N12-SX run on cubic RaTe(001) surface (Fm3̄m), 10.7 Å film (remark: doubtful: it includes the strain energy of another functional's geometry) finished: surface energy γ = 0.2 J/m2
r²SCAN run on monoclinic In₄Zn₄PO₉ (Cm), far pair finished: net μ_spin per cell = 2 μB, largest on-site spin moment = 0.403 μB
HSE06 run on tetragonal AuCuCs₂Br₆ (I4/mmm) finished: calculated minimum direct energy gap = 1.551 eV
WC run on monoclinic Mg₅SrTe₆ (C2/m) (remark: doubtful: it includes the strain energy of another functional's geometry) finished: formation energy per atom = -1.0 eV atom⁻¹
PBEsol run on Sr2CdAs2 (Cmc21), (100) surface, 8.8 Å film finished: electron affinity (EA) = 3.3 eV
WC run on tetragonal Cu₄LaP₃ (P4/mmm), substitutional oxygen impurity at the phosphorus site (4-fold site), 1 in 12 finished: DOS near E_F (about ±0.4 eV) = 0.348 states/eV per atom
r²SCAN run on monoclinic In₃GaSbP₂As (Cm) finished: formation energy per atom = -0.3 eV atom⁻¹
r²SCAN run on tetragonal Ga₂Ru₂YC (P4/mmm), substitutional copper impurity at the ruthenium site, 1 in 8 finished: substitutional energy = 1.5 eV
PBEsol run on orthorhombic PdNdGe₂ (Cmcm) finished: atomic volume = 20 A^3/atom
PBEsol run on orthorhombic Cu₅Ag₂Ni (Pmmm), neutral nickel vacancy, 32-atom cell, from the pure elements finished: defect formation energy = 1.3 eV
r²SCAN run on Ta4Nb5 (P-3m1), (10-10) surface, 4.0 Å film finished: DOS near E_F (about ±0.2 eV) = 1.540 states/eV per atom
r²SCAN+SOC run on cubic CuIrHfSc (F4̄3m), substitutional molybdenum impurity at the hafnium site, 1 in 8 finished: DOS near E_F (about ±0.4 eV) = 0.616 states/eV per atom
mBEEF run on rhombohedral V₂Ta₃Hf₂C₇ (R3m) finished: DOS near E_F (about ±0.4 eV) = 0.345 states/eV per atom
rMS-RPBEl run on SnPtSc, (110)-oriented slab, about 9 Å thick finished: calculated E_g = 0.0 eV
LDA+U run on rutile NiF2 (P42/mnm), Cl substituting for F, 1 in 16 finished: net μ_spin per cell = 0.000 μB, largest on-site spin moment = 1.833 μB
r²SCAN run on orthorhombic PdRb₂Cl₃I(110) surface (Amm2), 4.1 Å film finished: electron affinity (EA) = 3.8 eV
r²SCAN run on monoclinic Sn₂Au₂Pd(001) surface (C2/c), 13.1 Å film finished: DOS near E_F (about ±0.2 eV) = 0.381 states/eV per atom
PBEsol+DMFT run on CrCo2Ge (Fm-3m), (110) surface, 6.0 Å film finished: largest lasting magnetic moment of any d shell in the paramagnetic regime = 3.812 μB, highest instantaneous on-site magnetic moment of the d electrons = 3.993 μB
PBEsol run on Fe (R-3m), (0001) surface, 3.9 Å film finished: surface energy γ = 3.1 J/m2 [lab value: Fe (Im-3m): mean surface energy = 2 J/m² (rounded value)]
HSE06 run on tetragonal AlIr₅Mg₂B₂ (P4/mbm), neutral iridium vacancy (14-fold site), 40-atom cell finished: DOS near E_F (about ±0.4 eV) = 0.191 states/eV per atom
r²SCAN run on trigonal HgSbAs (P3m1), substitutional silicon impurity at the antimony site, 1 in 9 (remark: doubtful) finished: DOS near E_F (about ±0.4 eV) = 0.258 states/eV per atom
r²SCAN run on orthorhombic CuMgSiO₄ (Imma) finished: atomic volume = 10 A^3/atom
r²SCAN run on CuInGa3 (P21/m) finished: unit cell dimension a = 6.348 angstrom, b lattice parameter = 3.938 angstrom, cell length c = 7.626 angstrom, theoretical density = 7.238 g/cm^3, avg. NN distance r_NN = 2.572 angstrom, angle between the a and c axes of the conventional cell = 111.1 deg
PBEsol run on CaZnIn5 (P4/mmm), Ga substituting for In (12-fold site), 1 in 20 finished: substitutional energy = 0.2 eV
PBEsol+DMFT run on rhombohedral NiTi₃S₆(112̄0) surface (R3̄), 5.8 Å film finished: largest lasting magnetic moment of any d shell in the paramagnetic regime = 0.234 μB, highest instantaneous on-site magnetic moment of the d electrons = 1.499 μB
r²SCAN run on cubic Cu₆YO₈ (Fm3̄m) finished: DOS near E_F (about ±0.4 eV) = 0.432 states/eV per atom
MACE-MPA-0 (machine-learned potential) run on monoclinic SnHfZn₂O₆ (P2₁/c) (remark: doubtful: the cell and its end members may not have kept one structure) finished: ΔH_mix relative to ZnHfO₃ (Pnma) and ZnSnO₃ (Pnma) = 1.970 meV/atom
HSE06 run on tetragonal In₅Ag (I4/mcm), substitutional tin impurity at the indium site (9-fold site), 1 in 20 finished: DOS near E_F (about ±0.4 eV) = 0.383 states/eV per atom
r²SCAN+rVV10 run on tetragonal Co₃MoSi₅ (I4̄m2), substitutional iridium impurity at the cobalt site (next to 8 Si), 1 in 12 (remark: doubtful: it includes the strain energy of another functional's geometry) finished: substitutional energy = -0.3 eV
MACE-MPA-0 (machine-learned potential) run on tetragonal GaFeHf₄ (P4/mcc) (remark: without LO-TO splitting) finished: maximum zone-center phonon frequency (no LO-TO splitting) = 268 1/cm
r²SCAN run on rhombohedral Al₉Y₂Ca (R3̄m), substitutional tungsten impurity at the calcium site, 1 in 4 finished: unit cell dimension a = 5.526 angstrom, cell length c = 26.76 angstrom, relative change in volume per atom = -0.753 %
PBEsol run on monoclinic SnAg₂SbTe₄ (P2/m) finished: DOS near E_F (about ±0.4 eV) = 0.327 states/eV per atom